Calculated properties

With DD-r²SCANH with spin-orbit coupling, we obtain for Zr$_2$SnO$_6$ (#12) a DD-r²SCANH E$_g$(min. direct) − E$_g$(fundamental) of 0.17 eV. With r²SCAN+rVV10, we obtain for TiOBr$_2$ (#44) a cell volume per atom of 21.9 Å³ per atom. Calculations on Na$_2$LiP (#194) with DFT-r2SCAN yield an E$_B$ of the lowest-lying exciton with ionic screening included of 0.0230 eV, a radius of the lowest-energy exciton including ionic screening of 27.9 angstrom, a relative weakening of the lowest-lying exciton's binding by ionic polarisation of 60 % and an upper phonon energy cutoff capturing nine-tenths of the lattice contribution to screening of 48 meV. Calculations on hexagonal ZrP (P63/mmc) with PBEsol, quasi-harmonic to first order yield an average linear thermal expansion coefficient from 300 to 1000 K calculated with PBEsol of 7.8 ×10⁻⁶ K⁻¹, a mean linear thermal expansivity at 300 K calculated with the PBEsol functional of 7.0 ×10⁻⁶ K⁻¹ and a PBEsol Grüneisen parameter γ at 300 K of 1.50. Calculations on CsHgScTe$_3$ (#63) with DFT-r2SCAN yield a cell volume per atom of 36.1 Å³ per atom. With r²SCAN+U, we obtain for Li7NiMo2O10 (P1) a crystal density of 4.26 g/cm3 and a ΔE vs. competing phases of 42 meV per atom. With DFT-PBEsol, we obtain for 1T-SiTe$_2$ a room-temperature resistivity of 62.8 μΩ-cm. Calculations on ZnGeO$_3$ ilmenite with evGW0 yield a theoretical band gap of 5.01 eV. Calculations on C$_4$H$_2$N$_2$ (#2) with HSE06+D3 yield a theoretical direct gap E$_g$^dir of 4.80 eV, a crystal density of 1.31 g/cm3 and a ΔE vs. competing phases of 493 meV per atom. Calculations on NaLi$_2$PdAu$_2$ (#123) with DFT-r2SCAN yield an electron-phonon resistivity at 300 K along the direction of highest conductivity of 4.40 μΩ-cm, a ratio of the largest to the smallest principal resistivity of 2.71, a r2SCAN electron-phonon resistivity at 77 K in the Ziman approximation of 1.17 μΩ-cm, a r2SCAN phonon-limited TCR at 300 K of 0.353 % per K, a r2SCAN Drude scattering time τ at 300 K of 18.4 fs and a plasma energy ħω_p (r2SCAN) of 6.91 eV. With DFT-r2SCAN, we obtain for BaThS$_3$ (#63) an average electron effective mass of 0.67 m_e. Calculations on Te$_7$O$_{12}$F$_4$ (#1) with r²SCAN+rVV10 yield a cell volume per atom of 15.7 Å³ per atom. Calculations on Zn$_5$Al (#65) with PBEsol, fully quasi-harmonic yield a fully quasi-harmonic average linear thermal expansivity at 300 K using the PBEsol functional of 35.8 ×10⁻⁶ K⁻¹. With DFT-r2SCAN, we obtain for MoSe$_2$O$_7$ (#1) a cell volume per atom of 14.8 Å³ per atom. With DFT-PBEsol, we obtain for LuZrTcZn (P4mm) a resistivity of a square wire of width 8 nm at 300 K of 31.9 μΩ-cm. Calculations on IrAs$_3$ (#204) with DFT-r2SCAN yield a wave-like tunneling fraction of the lattice thermal conductivity at 300 K from the Boltzmann transport equation with r2SCAN of 1 %, a max-to-min anisotropy ratio of the phonon thermal conductivity at 300 K from r²SCAN BTE calculations of 1.00, a smallest principal value of the lattice thermal conductivity tensor at 300 K from the Boltzmann transport equation with r²SCAN of 24.69 W m-1 K-1, a mean ratio of phonon line width to phonon frequency at 300 K (DFT-BTE, r2SCAN) of 0.2 %, a κ$_L$ along the highest-κ direction at 300 K (r2SCAN, BTE) of 24.69 W m-1 K-1 and a phonon mean free path at 50% cumulative lattice thermal conductivity at 300 K (BTE, r2SCAN) of 192.3 nm. With r²SCAN+rVV10, we obtain for Tl$_3$InCl$_4$ (#59) a formation energy from the elements of -1.15 eV/atom. Calculations on Pt2HgCd (P4/mmm) with isotropic Eliashberg theory in r²SCAN yield a r2SCAN-based critical temperature within the isotropic Migdal–Eliashberg formalism of 0.0 K. With GW (G₀W₀@r²SCAN), we obtain for ZnInGaSe4 (I-4) a theoretical band gap of 2.29 eV. Calculations on Y2H5 (P4/mmm) with linear response in PBEsol yield an electron-phonon coupling constant of 0.34. With a learned potential, in random cells that it relaxed and DFT didn't, we obtain for ZrAl3-type Pd$_3$In (#139) (pair: In Pd) an ordering energy from a machine-learned potential of 137 meV per atom. Calculations on Cs2PdI6 (cesium palladium iodide) (I4/mmm) with r²SCAN+rVV10 yield a crystal density of 5.20 g/cm3, a ΔE vs. competing phases of 16 meV per atom and an atomization energy per atom of 2.56 eV/atom. Calculations on PdZnBi (#216) with phonons alone in PBEsol, at 300 K yield a 300 K mean free path of conduction electrons of 8.7 nm. With DFT-r2SCAN, we obtain for anti-Ruddlesden–Popper Ca$_4$Bi$_2$O a theoretical direct gap E$_g$^dir of 1.48 eV. Calculations on MgPtBi (#216) with r²SCAN+rVV10 yield a magnetic moment of 0.00 Bohr magnetons per atom. With DFT-r2SCAN, we obtain for BaNb$_2$O$_5$ (#51) a cell volume per atom of 12.9 Å³ per atom. With DFT-r2SCAN, we obtain for PaIr$_2$BeB (#107) a cell volume per atom of 14.1 Å³ per atom. Calculations on BaMgGe$_4$ (#191) with DFT-r2SCAN yield a magnetic moment of 0.00 Bohr magnetons per atom. Calculations on LiCo2O4 (P2/m) with DFT-HSE06 yield a formation energy from the elements of -1.36 eV/atom. With r²SCAN, for one domain at 0 K, we obtain for ZnGaON (P3m1) an absolute value of the piezoelectric charge constant d$_{33}$ along the c axis of 5.2 pC/N. Calculations on KNa2H3 (P-3m1) with rev-vdW-DF2 yield a formation energy from the elements of -0.24 eV/atom. With DFT-r2SCAN, we obtain for Li$_2$CaSiO$_4$ (#121) a crystal density of 2.97 g/cm3, a ΔE vs. competing phases of -19 meV per atom and an atomization energy per atom of 5.57 eV/atom.